Computed values

o-HfO2 (Pca2_1), La–La complex (LaHf–LaHf), charge -1, spin 1/2, about C1 symmetry, nucleus: Hf with 7 O at 1.99 to 2.23 Å, 2.2 Å from the atom with the most spin | DD-PBE0 on HSE06 geometries (remark: this charge is never the stable one; the defect's images may have set the spin's place; the electron may be partly the host's own; the isotropic part lacks core polarization) | ¹⁷⁷Hf isotropic hyperfine parameter a_iso: -23.1 MHz | ¹⁷⁷Hf anisotropic hyperfine parameter b (A∥ = a + 2b): -0.75 MHz